Calculated properties

Calculations on the aqueous cleavage of the Ge-Ge bond of Ge(GeH3)(OH)2-GeH3 (a cluster model of germanium) by water (helped by F⁻) (3 more waters included explicitly, 1 mol dm⁻³ etchant, proceeds directly with no adduct) with ωB97M-V/SMD//B3LYP-D4 (remark: this method missed its lab check; in ωB97M-V/SMD it lies below a neighboring minimum, so is no barrier from that side) yield a ΔG(separated reactants → TS2) at 25 °C (H transfer) of 112.4 kJ mol⁻¹. Calculations on V(Zr) in ZrSi (#63) with PBEsol + dilute-defect thermodynamics (remark: the same calculation in r2SCAN missed its lab check on diffusion in compounds) yield an E_f^eff (300 °C, stoichiometric) of 2.44 eV, an E_f^eff (300 °C, 0.2 at.% excess Si) of 0.96 eV and an E_f^eff (300 °C, 0.2 at.% excess Zr) of 4.88 eV. With ωB97M-V//ωB97X-D3(BJ), we obtain for the gas-phase dissociative ionization e⁻ + TiCp2Cl → TiCp2 + Cl⁺ + 2 e⁻ (remark: not checked against measurements) a reaction threshold energy from thermochemistry at 0 K of 17.21 eV. Calculations on an O atom (bonded to 3 In; 3.20 Å from the defect) at an O vacancy (charge +2; the missing O was bonded to 2 In and 1 Ga; nearest metals In at 2.2 Å, Ga at 2.3 Å, In at 2.6 Å, In at 3.0 Å and Ga at 3.4 Å) in non-crystalline In–Ga–Zn oxide with [In]:[Ga]:[Zn] = 3:2:1 with HSE06 on r2SCAN geometries (remark: such values missed their lab check; a learned potential made the glass; the sign means little, as η is near 1) yield a ¹⁷O C_Q of 5.16 MHz. Calculations on the aqueous cleavage of the Si-N bond of Si(NH2)3-NH2 (a cluster model of silicon nitride) by H2F3⁻ (3 further explicit waters, etchant at 1 mol/L, associative path) with r2SCAN-D4/SMD//B3LYP-D4 (remark: this method missed its lab check) yield a complexation free energy at 25 °C (reactant complex minus separated reactants) of -17.0 kJ mol⁻¹, a first transition-state free energy referenced to the reactants at infinite separation (silicon–fluorine bond formation, 25 °C) of 4.4 kJ mol⁻¹, a ΔG(INT) vs. separated reactants (adduct, 25 °C) of -52.4 kJ mol⁻¹, a relative Gibbs energy of TS2 (Si-N cleavage and H transfer, 25 °C, separated reactants = 0) of -28.4 kJ mol⁻¹ and a relative Gibbs energy of the post-reaction complex (25 °C, separated reactants as zero) of -97.3 kJ mol⁻¹. Calculations on LaRhSn (#189) (crystal structure from r2SCAN) with r2SCAN meta-GGA yield an average Fermi velocity of 3.16 ×10⁵ m/s. Calculations on a substrate-free film comprising 5 (111) cation planes of the cubic ZrO2 crystal (P-43m) (each surface carrying 1 added HF per 45 Å²) with r2SCAN+rVV10 (remark: not checked against measurements; the film left that phase as it relaxed, and what it became depends on the search) yield a cation layer 1 effective coordination number (layers numbered from the surface, mean of top and bottom) of 6.0, a cation layer 2 effective coordination number (layers numbered from the surface, mean of top and bottom) of 6.8 and a cation layer 3 effective coordination number (layers numbered from the surface, mean of top and bottom) of 6.8. Calculations on the reaction [C2F3O2]* + Ru(EtCp)2 → EtCp* + [C2F3O2]Ru(EtCp)* (Ru(EtCp)2 = bis(ethylcyclopentadienyl)ruthenium) at a full inhibitor layer of CF3COOH (bound by CF3COOH → C2O2F3* + ½ H2; 6.3 per nm²) on pristine Ru(0001) (surface cell area 1.57 nm², p = 10 Pa) with transition-state theory on r2SCAN+rVV10 (remark: not checked against measurements; a structure isn't fully relaxed; a surface atom is drawn up, over an unknown barrier; from a constrained structure, not a true saddle; its electronic state is in doubt; the final products' energy is unknown; with estimated vibrations) yield a log10 of the net rate per site in s⁻¹ at 150 °C, for this reaction in the absence of competing ones of -102.4, a log10 of the net rate per site in s⁻¹ at 250 °C, for this reaction in the absence of competing ones of -83.1 and a log10 of the net rate per site in s⁻¹ at 350 °C, for this reaction in the absence of competing ones of -70.0.